Calculated properties

compound  symmetry  system  theory  result
europium cobalt phosphide EuCo2P2  I4/mmm, No. 139  (1 0 0) surface plane, 7.6 Å film  r2SCAN meta-GGA  work function 4.11 eV
yttrium gold silicide Y2AuSi2  P4/mbm, No. 127  -  PET-OMAD-S (machine-learned potential)  elastic constant C44 91.71 GPa; Poisson's ratio (Hill average) 0.208; longitudinal speed of sound in a polycrystal 4.860 km/s; transverse speed of sound in a polycrystal 2.951 km/s; elastic Debye temperature 359.8 K